[HSE06 ΔSCF on r2SCAN+rVV10 geometries] pristine (10-10) facet of β-phase Si3N4, N atom (in C2H6N; bonded to 2 C, and to Si of the surface) of reacted Hf(NMe2)4 (split into C6H17HfN3 (on N and Si), H (on N) and C2H6N (on Si)), surface concentration Γ = 0.76 nm⁻² (remark: its lab check passed, but had no case like this; other products may be lower): E_B(N 1s) (adsorbate-free surface E_vac = 0, calibrated to one experimental line) = 404.73 eV, N 1s BE shift from the substrate signal = 1.14 eV